Relaxed structures from a DFT study of a Ga vacancy near the interface of HfO2 on GaN(0001)

They can include metastable forms and reference structures, such as a clean host or a free molecule. Learned potentials proposed many of the starting structures, and made any amorphous part.

A periodic cell (Ga149H8Hf72N150O146, charge +2, net moment 1 μB), relaxed in HSE06:
525
Lattice="11.037 11.47 0 -11.92 11.47 0 0.3635 -0.1144 23.3649" pbc="T T T"
N -1.195 7.875 0.033
N -2.548 2.588 0.079
N 2.578 3.977 0.101
N -0.519 4.704 0.117
N -6.597 6.394 0.14
N -10.486 10.252 0.106
N 1.024 10.286 0.078
N -5.193 11.893 0.084
N 6.259 11.877 0.102
N -2.97 14.077 0.105
N 5.327 14.848 0.088
N -6.151 14.877 0.087
N 2.118 15.444 0.116
N -1.681 19.338 0.102
N 0.578 1.602 0.166
N 1.869 6.991 0.183
N -4.463 8.638 0.205
N 6.98 8.636 0.247
N -7.311 9.344 0.223
N 0.114 13.04 0.234
N -0.956 16.187 0.165
N 1.387 18.492 0.153
N -3.463 5.642 0.262
N 4.814 6.444 0.29
N -2.141 10.92 0.338
N 9.326 10.922 0.334
N -8.248 12.45 0.347
N -3.943 17.125 0.313
N 4.129 9.303 0.377
N 3.223 12.455 0.384
Ga 4.356 4.582 0.747
Ga -2.628 9.062 0.67
Ga 3.924 16.042 0.723
Ga 0.1 19.901 0.702
Ga -3.106 20.543 0.736
Ga -0.758 2.908 0.819
Ga -1.612 6.117 0.768
Ga -5.629 10.083 0.838
Ga -8.685 10.602 0.76
Ga 2.804 10.615 0.773
Ga -3.43 12.319 0.789
Ga 8.035 12.305 0.786
Ga -1.193 14.378 0.839
Ga -4.381 15.267 0.793
Ga 7.102 15.257 0.768
Ga 0.808 16.729 0.804
Ga -2.102 17.579 0.833
Ga 1.246 5.234 0.851
Ga -4.843 6.859 0.933
Ga 5.836 10.077 0.892
Ga -6.531 13.112 0.859
Ga 4.951 13.101 0.879
Ga -9.666 13.677 0.9
Ga 1.795 13.674 0.9
Ga 3.099 19.075 0.907
Ga 6.6 6.868 1.009
Ga -11.812 11.395 0.975
Ga -0.33 11.351 0.985
Ga 3.442 7.598 1.078
N -3.906 3.801 2.744
N 4.444 4.577 2.746
N 1.33 5.191 2.719
N -1.703 6.082 2.741
N -2.571 9.13 2.709
N 4 16.045 2.723
N 0.07 19.862 2.707
N -3.042 20.599 2.737
N -0.826 2.975 2.781
N -4.806 6.855 2.843
N -5.646 9.983 2.79
N 5.832 9.976 2.842
N -8.74 10.659 2.751
N 2.762 10.695 2.779
N -3.427 12.222 2.759
N 8.025 12.22 2.754
N -6.526 13.011 2.793
N 4.954 13.016 2.813
N -9.631 13.692 2.828
N 1.829 13.732 2.842
N -1.241 14.463 2.806
N -4.345 15.286 2.768
N 0.908 16.789 2.768
N -2.159 17.571 2.791
N 3.137 19.091 2.827
N 6.602 6.87 2.91
N -0.34 11.346 2.893
N -0.812 22.882 2.872
N 3.355 7.644 3.136
Ga 0.514 1.75 3.442
Ga -2.573 2.521 3.406
Ga 2.667 4.064 3.364
Ga -0.347 4.784 3.371
Ga -3.482 5.549 3.413
Ga -4.381 8.67 3.4
Ga -7.422 9.419 3.402
Ga -10.492 10.141 3.416
Ga -2.161 10.909 3.429
Ga 9.32 10.91 3.41
Ga -5.199 11.751 3.425
Ga -8.298 12.439 3.401
Ga 3.202 12.511 3.428
Ga -3.021 14.009 3.42
Ga -6.126 14.804 3.403
Ga 5.357 14.815 3.397
Ga 2.251 15.545 3.41
Ga -0.843 16.278 3.421
Ga -3.918 17.063 3.447
Ga 4.445 17.805 3.426
Ga 1.351 18.579 3.402
Ga -1.692 19.364 3.389
Ga 4.837 6.299 3.52
Ga -1.562 7.769 3.503
Ga 7.141 8.665 3.451
Ga 4.091 9.487 3.486
Ga 6.289 11.754 3.451
Ga 0.068 13.235 3.471
Ga 1.116 10.362 3.577
N 2.083 7.7 3.778
N 1.998 7.28 5.137
N 2.748 4.07 5.34
N -0.355 4.846 5.347
N 5.382 14.796 5.349
N 0.52 1.772 5.386
N -2.555 2.546 5.37
N -3.438 5.606 5.363
N -6.549 6.361 5.37
N 4.96 6.352 5.438
N -1.219 7.893 5.352
N -4.315 8.653 5.355
N 7.158 8.659 5.4
N -7.411 9.408 5.357
N 4.105 9.466 5.418
N -10.507 10.164 5.372
N 0.99 10.202 5.436
N -2.132 10.931 5.373
N 9.345 10.936 5.366
N -5.198 11.709 5.366
N 6.292 11.737 5.388
N -8.295 12.461 5.353
N 3.183 12.48 5.373
N 0.071 13.234 5.406
N -3.006 13.998 5.381
N -6.093 14.779 5.357
N 2.277 15.543 5.367
N -0.815 16.29 5.381
N -3.885 17.063 5.395
N 1.385 18.586 5.364
N -1.687 19.359 5.359
Ga 1.43 5.345 5.875
Ga 2.297 2.275 5.963
Ga -0.786 3.055 6.013
Ga -3.883 3.812 5.993
Ga 4.502 4.562 6.01
Ga -1.672 6.079 6.022
Ga -4.784 6.875 6.002
Ga 6.73 6.876 6.04
Ga 3.715 7.679 6.043
Ga 0.552 8.404 5.978
Ga -2.581 9.176 6.047
Ga 8.924 9.161 6.034
Ga -5.656 9.925 5.998
Ga 5.875 9.958 6.041
Ga -8.74 10.68 5.991
Ga 11.117 11.447 5.987
Ga -0.391 11.47 6.04
Ga -3.451 12.219 6.022
Ga 8.058 12.228 6.02
Ga -6.532 12.982 5.971
Ga 4.961 13.005 5.986
Ga 1.849 13.757 5.997
Ga -1.251 14.523 6.042
Ga -4.329 15.278 6.009
Ga 4.047 16.053 5.993
Ga 0.946 16.811 6.013
Ga -2.12 17.582 6.02
Ga 3.153 19.104 5.995
Ga 0.068 19.859 6.016
Ga 2.786 10.716 6.066
N 2.298 2.285 7.91
N -3.874 3.812 7.94
N 4.513 4.579 7.944
N 1.417 5.383 7.872
N 0.524 8.387 7.92
N -5.656 9.914 7.943
N -8.745 10.684 7.936
N 11.114 11.464 7.94
N -6.517 12.969 7.908
N 4.962 12.977 7.919
N 1.852 13.746 7.935
N 4.062 16.049 7.932
N -0.781 3.066 7.984
N -1.682 6.115 7.961
N -4.784 6.882 7.957
N 6.703 6.886 7.992
N 3.611 7.648 7.97
N -2.564 9.162 7.981
N 8.915 9.166 7.989
N 5.835 9.928 7.979
N 2.744 10.695 7.982
N -0.369 11.461 7.969
N -3.437 12.197 7.97
N 8.05 12.21 7.97
N -1.236 14.52 8.011
N -4.318 15.275 7.958
N 0.95 16.809 7.976
N -2.129 17.579 7.982
N 3.152 19.102 7.954
N 0.06 19.86 7.972
Ga 2.741 4.069 8.511
Ga -8.287 12.48 8.527
Ga -6.095 14.745 8.542
Ga 5.384 14.758 8.535
Ga 2.3 15.531 8.546
Ga 0.553 1.76 8.578
Ga -0.342 4.864 8.596
Ga -3.46 5.605 8.576
Ga 4.936 6.358 8.608
Ga 1.851 7.133 8.597
Ga -1.253 7.889 8.627
Ga -4.34 8.665 8.635
Ga -7.421 9.415 8.588
Ga 4.08 9.429 8.625
Ga 0.962 10.191 8.566
Ga 9.377 10.939 8.637
Ga -5.217 11.689 8.585
Ga 6.277 11.708 8.601
Ga 3.201 12.498 8.564
Ga 0.107 13.235 8.611
Ga -3.016 13.98 8.593
Ga 8.478 13.992 8.573
Ga -0.814 16.324 8.645
Ga -3.897 17.069 8.603
Ga 4.478 17.835 8.588
Ga 1.391 18.599 8.601
Ga 0.515 21.66 8.554
Ga 7.156 8.671 8.658
Ga -2.115 10.938 8.654
Ga -1.706 19.358 8.651
N -8.267 12.485 10.449
N 2.769 4.051 10.452
N -3.482 5.597 10.517
N -7.438 9.42 10.541
N 0.952 10.201 10.492
N -5.209 11.672 10.526
N 6.274 11.683 10.54
N 3.219 12.492 10.48
N 8.47 13.965 10.54
N -6.095 14.728 10.464
N 5.388 14.732 10.456
N 2.332 15.514 10.478
N -3.931 17.06 10.549
N 0.506 21.671 10.487
N 0.578 1.771 10.551
N -0.349 4.868 10.608
N 4.894 6.362 10.567
N 1.817 7.127 10.566
N -1.266 7.89 10.576
N -4.348 8.68 10.582
N 7.133 8.681 10.606
N 4.049 9.425 10.567
N -2.089 10.94 10.607
N 9.394 10.941 10.597
N 0.137 13.241 10.576
N -3.02 13.955 10.562
N 4.451 17.832 10.55
N 1.367 18.591 10.58
N -1.721 19.354 10.608
N -0.81 16.33 10.652
Ga -0.786 3.041 11.049
Ga 7.125 15.264 11.035
Ga 2.38 2.278 11.104
Ga 4.532 4.532 11.111
Ga 1.483 5.289 11.12
Ga -4.797 6.896 11.138
Ga 0.487 8.454 11.115
Ga -8.762 10.724 11.07
Ga 2.722 10.728 11.088
Ga 1.94 13.75 11.136
Ga -1.239 14.503 11.078
Ga -4.364 15.257 11.063
Ga 4.095 16.006 11.106
Ga 1.033 16.756 11.124
Ga 0.04 19.924 11.112
Ga 6.681 6.898 11.166
Ga 3.582 7.661 11.195
Ga 11.154 11.455 11.237
Ga -3.472 12.14 11.173
Ga 8.022 12.148 11.158
Ga -6.516 12.963 11.153
Ga 4.975 12.974 11.179
Ga 3.131 19.13 11.181
Ga -1.755 6.128 11.266
Ga -2.583 9.158 11.332
Ga 8.899 9.168 11.348
Ga -5.699 9.941 11.261
Ga 5.794 9.948 11.279
Ga -0.327 11.453 11.252
Ga -2.21 17.598 11.31
O -0.877 2.803 12.9
O 2.062 5.279 12.928
H -2.594 9.234 12.886
H 8.872 9.27 12.903
O -8.986 11.031 12.85
O 2.509 11.033 12.867
O -1.322 14.258 12.924
O -4.408 15.148 12.931
O 7.072 15.148 12.899
O -7.125 15.706 12.94
O 4.353 15.684 12.93
O 1.604 16.735 12.937
O 2.501 2.393 12.999
O -2.198 6.252 13.035
O -5.07 6.88 12.974
O 6.4 6.889 13.005
O 0.646 8.63 12.98
O -6.548 12.743 12.953
O 4.948 12.736 12.979
O 2.062 13.875 13.026
O 0.193 20.095 12.986
O 0.332 0.079 13.112
O 3.396 7.863 13.075
O -5.839 9.923 13.118
O 5.664 9.923 13.135
O -0.099 11.55 13.12
O -3.617 12.075 13.094
O 7.878 12.079 13.078
O -2.664 17.725 13.081
O 2.945 19.328 13.063
Hf 1.537 7.048 13.891
Hf -3.105 13.932 13.899
Hf 8.375 13.94 13.874
Hf 1.082 18.509 13.888
Hf 0.692 1.927 13.956
Hf 0.253 13.395 13.983
Hf -5.055 5.083 14.063
Hf -8.005 12.295 14.143
Hf -5.49 16.564 14.097
Hf -6.35 8.021 14.169
Hf 5.123 8.025 14.208
Hf 3.491 12.282 14.176
Hf 3.337 4.344 14.328
Hf -10.26 10.198 14.322
Hf 1.232 10.202 14.332
Hf 2.886 15.8 14.315
O 4.704 6.028 14.634
Hf -4.62 11.071 14.611
Hf 6.87 11.08 14.593
O 4.255 17.493 14.594
O -0.043 5.992 14.662
O -0.494 17.459 14.694
O -2.509 4.105 15.019
Hf -2.055 6.195 14.974
O -4.674 8.996 14.957
O 6.773 9.015 15.023
O -2.93 15.566 15.05
Hf -2.503 17.666 15.019
O -8.408 10.459 15.145
O -10.043 12.291 15.146
O 1.454 12.281 15.148
O 1.473 3.411 15.164
O 3.092 10.445 15.166
O 1.037 14.874 15.199
O -1.024 1.834 15.337
O -1.467 13.288 15.348
O 2.416 5.912 15.409
O -7.948 13.995 15.434
O 3.541 13.99 15.448
O 1.967 17.363 15.411
O -4.054 6.295 15.542
O 1.436 8.3 15.463
O -6.364 11.858 15.537
O -4.179 13.189 15.517
O 7.304 13.192 15.492
O 1.005 19.753 15.464
O 5.138 11.831 15.564
O -4.501 17.751 15.581
O -0.15 10.179 15.792
O 5.575 15.549 15.758
O -5.924 15.561 15.798
O -0.594 21.64 15.797
O -2.958 10.718 15.863
O 8.506 10.731 15.89
O -7.211 8.374 16.087
O 4.246 8.352 16.133
O -1.8 7.937 16.217
O -2.257 19.418 16.241
Hf 0.682 4.935 16.29
Hf 0.239 16.413 16.327
Hf -3.66 8.84 16.637
Hf 7.808 8.868 16.697
Hf -1.232 11.639 16.665
Hf 10.254 11.65 16.663
Hf -5.908 13.684 16.695
Hf 5.568 13.679 16.691
O -1.51 5.279 16.814
Hf -7.311 10.374 16.832
Hf -2.133 3.132 16.863
Hf 4.17 10.354 16.877
Hf -2.57 14.604 16.889
O -1.972 16.75 16.881
Hf 2.95 7.082 17.043
Hf -9.397 13.656 16.991
Hf 2.077 13.667 17.011
Hf 2.511 18.594 16.981
Hf 0.011 8.572 17.142
O -5.272 10.159 17.109
O 6.187 10.128 17.209
Hf -0.457 20.05 17.168
O 2.422 4.311 17.317
O 4.175 17.305 17.282
Hf -4.838 5.447 17.364
O 4.595 5.849 17.379
O 0.792 6.583 17.421
O 1.957 15.79 17.368
Hf -5.283 16.921 17.428
O 0.828 1.236 17.54
O 0.391 12.676 17.536
O 0.313 18.074 17.458
O -0.152 3.65 17.63
O -4.392 14.923 17.584
O 7.085 14.921 17.564
O -0.577 15.069 17.598
O -8.399 11.962 17.706
O 3.097 11.977 17.703
O -4.662 7.496 17.854
O 6.865 7.484 17.916
O 2.044 8.863 17.897
O 1.607 20.372 17.851
O -2.129 12.906 18.026
O 9.344 12.919 18.007
O -7.538 14.249 18.111
O 3.982 14.295 18.086
O -0.888 10.171 18.166
O -1.347 21.662 18.172
O -5.815 12.38 18.348
O 5.652 12.38 18.368
O -3.329 9.534 18.644
O 8.144 9.543 18.717
Hf 3.773 4.643 18.821
Hf -1.14 5.567 18.817
O -3.083 5.845 18.77
O -7.082 9.851 18.835
Hf 3.367 16.201 18.781
O 4.364 9.826 18.898
Hf -1.593 17.095 18.876
O -3.554 17.274 18.884
O -0.801 7.592 19.077
Hf -5.125 10.555 19.131
O 2.615 18.188 19.056
O -1.384 19.102 19.118
Hf 0.026 2.271 19.186
O 2.985 6.686 19.187
Hf 6.331 10.553 19.213
Hf -0.396 13.73 19.171
O -6.089 16.256 19.241
O 5.416 16.328 19.226
O 1.708 14.178 19.337
O 2.06 2.867 19.371
O -1.454 3.707 19.641
Hf -7.607 12.542 19.623
Hf 3.875 12.645 19.591
Hf -3.748 7.566 19.692
Hf -8.638 8.898 19.702
O -1.834 15.186 19.661
Hf 2.818 8.904 19.762
Hf -4.136 19.05 19.771
Hf -1.866 10.458 19.912
Hf 9.622 10.46 19.948
O -0.073 0.538 20.27
O -0.561 12.022 20.265
O -5.115 8.921 20.445
O -9.139 10.691 20.355
O 2.235 10.676 20.351
O -3.578 11.598 20.404
O 7.89 11.623 20.449
O 6.377 8.915 20.518
O -6.213 11.486 20.737
O -6.383 13.915 20.706
O 5.075 13.978 20.69
O 5.231 11.542 20.76
O 0.899 16.577 20.792
O 1.32 5.145 20.903
O -2.489 8.664 20.869
O 3.45 16.173 20.944
O 0.911 19.365 20.867
O 3.903 4.656 20.969
O -1.482 5.87 21.032
O -2.901 20.157 20.97
Hf -0.718 7.761 21.146
O -7.498 7.907 21.132
Hf -5.756 15.796 21.133
Hf 5.686 15.87 21.132
O -1.875 17.35 21.094
O -4.661 6.453 21.188
O 1.34 7.951 21.183
O 3.965 7.962 21.202
O 0.125 2.81 21.285
O -0.411 9.857 21.268
O -9.002 12.938 21.283
O -0.23 14.275 21.302
O -3.98 14.825 21.272
O 7.455 14.866 21.275
O -5.151 17.902 21.252
Hf -1.09 19.28 21.284
O -0.8 21.324 21.255
O 2.484 12.918 21.35
Hf 1.708 14.809 21.422
Hf 2.176 17.905 21.449
Hf 2.058 3.316 21.483
Hf 2.723 6.352 21.464
Hf -4.827 12.758 21.481
Hf 6.626 12.804 21.505
Hf -10.493 11.393 21.594
Hf 0.936 11.457 21.572
Hf -1.521 3.9 21.677
Hf -1.908 15.371 21.684
Hf -5.747 8.035 22.094
Hf 5.721 8.013 22.16
H -3.216 5.755 22.637
H -1.655 10.807 22.694
H 9.793 10.796 22.689
H -7.943 12.442 22.697
H 3.52 12.436 22.731
H -3.688 17.241 22.689
Ga 1.034 8.323 23.293
